Calculated properties

At the r2SCAN meta-GGA level, hexagonal Ti₄SiC₂Sb [P6̄m2] shows a DOS near E_F (about ±0.2 eV) of 0.493 states/eV per atom.
At the rev-vdW-DF2 level, Br substituting for Se (site 5 of 7) in TaPt4Se7Te3 [P3m1] (1 in 21) shows a DOS near E_F (about ±0.4 eV) of 0.431 states/eV per atom.
According to GGA-PBEsol, V2RhPt3 [Pmm2] has an elastic Debye temperature θ_D of 388.1 K.
At the DFT-LDA level, trigonal TaCrN [P31m] (remark: doubtful: it includes the strain energy of another functional's geometry) shows a heat of formation of -0.99 eV atom⁻¹.
At the PET-OMat-S (machine-learned potential) level, a lead dopant on an indium site in trigonal InGaNAs [P3m1] (1 out of 9) shows a ΔE_sub of 1.05 eV.
According to PBEsol+DMFT, an iron dopant on a silver site in chalcopyrite AgAlS₂ [I4̄2d] (1 out of 8) has a largest long-lived d-shell local moment in the paramagnetic state of 2.879 μ_B and a maximum short-time (τ = 0) d-shell moment of 2.919 μ_B.
At the r2SCAN meta-GGA level, neutral interstitial carbon in tetragonal Zr₄NiGe [I422] (supercell size: 24 atoms, reference: pure elements) shows a defect formation energy of -0.48 eV.
At the GGA-PBEsol level, a silver dopant on a rhodium site in tetragonal MnRhPt₆ [I4/mmm] (1 out of 4) shows a DOS near E_F (about ±0.4 eV) of 1.108 states/eV per atom and a largest on-site spin moment of 3.887 μ_B.
At the GGA-PBEsol level, a neutral vacant iron site (site 2 of 4) in monoclinic Fe₅CoGe₆ [P2/m] (24-site supercell) shows a DOS near E_F (about ±0.4 eV) of 0.786 states/eV per atom, a degree of spin polarisation around E_F of -41.50 %, a total spin magnetic moment of the cell of 10.82 μ_B and a largest on-site spin moment of 1.658 μ_B.
At the HSE06 hybrid DFT level, tetragonal Zr₃GeO₈ [I4̄2m] shows a theoretical maximum gap around the Fermi energy of 5.747 eV and a theoretical HOMO-LUMO gap of 5.747 eV.
According to SevenNet-l3i5 (machine-learned potential), tetragonal Mg₄Sc₃Ag [P4/mmm] has a heat of formation of -0.11 eV atom⁻¹.
At the r²SCAN+D3(BJ) level, the (100) surface of GaAl4P4As [Imm2] (5.8 Å film) (remark: doubtful: it includes the strain energy of another functional's geometry) shows a γ_surf of 1.18 J m⁻².
At the r2SCAN meta-GGA level, tetragonal Mn₂Co₄Ga₂C [I4/mmm] (remark: doubtful: it relaxed to a cell whose proportions differ from the given one's by over 8%; without LO-TO splitting) shows a top zone-centre optical mode of 645 cm-1.
According to HSE06 hybrid DFT, monoclinic InGa₄BP₆ [Cm] has a heat of formation of -0.30 eV atom⁻¹.
According to rev-vdW-DF2, a neutral H interstitial in ZnAl4O7 [C2/c] (48-atom cell, from the pure elements) (remark: doubtful: it includes the strain energy of another functional's geometry) has a defect formation energy of 2.60 eV.
At the MACE-MPA-0 (machine-learned potential) level, a neutral O vacancy (site 1 of 5) in Lu2GeSiO7 [Cm] (33-atom cell, from the pure elements) shows a defect formation energy of 4.31 eV.